Calculated properties

## the transition state of the gas-phase protolysis Ir(OH)2F4 + H2O → Ir(OH)3F3 + HF, quartet path
ωB97X-D3(BJ) results
d(Ir–F) of the breaking bond: 1.90 Å
Mayer bond order of the breaking Ir–F bond: 0.79
d(H–O) of the breaking bond: 0.97 Å
Mayer bond order of the breaking H–O bond: 0.97
forming Ir–O bond length: 2.69 Å
Mayer bond order of the incipient Ir···O bond: 0.19